DFT results

Experimentally, Pt5InP (P4/mmm) has a = 3.93, c = 6.95 Å (tetragonal). Within r²SCAN, Pt5InP (P4/mmm, No. 123) is found to have a mass per unit volume of 16.88 g cm⁻³, a mean nearest-neighbour (NN) spacing of 2.543 angstrom, a unit cell dimension a of 3.964 angstrom, a lattice parameter c of 7.022 angstrom and a mean In-site bond distance (CN = 12) of 2.854 angstrom.
CuBi2VO6 (C2/m, No. 12) was studied in HSE (remark: doubtful: a missing or small moment may come from starting with too little spin, or none), where its theoretical band-gap energy equals 0.97 eV.
CdIn4P4Se (R3m, No. 160) (+2.4% shear strain between [1-100] and [11-20]) was studied in HSE (remark: without LO-TO splitting), where its highest Γ-point phonon frequency equals 331 cm-1.
CaLa2Li3 (P4/mmm, No. 123) was studied in HSE, where its compression modulus equals 20 GPa.